DFT results

We ran r²SCAN molecular dynamics on the recoil ejection of Ga from the surface of bare In0.5Ga0.5As(110) (kick 50° from the outward normal at a random open azimuth to the Ga atom, which has 3 Ga-As bonds to the surface and lies 0.84 Å below the highest atom, 1.46 nm² cell at 0 K, one trajectory after a recoil of 11.49 eV) and found that its normal kinetic energy of the Ga atom at 14.27 fs is 4.44 eV, its normal kinetic energy of the Ga atom at 29.9 fs is 3.83 eV, its normal kinetic energy of the Ga atom at 44.45 fs is 3.47 eV, its normal kinetic energy of the Ga atom at 61.23 fs is 3.12 eV, its normal kinetic energy of the Ga atom at 80.24 fs is 2.86 eV and its normal kinetic energy of the Ga atom at 97.58 fs is 2.65 eV.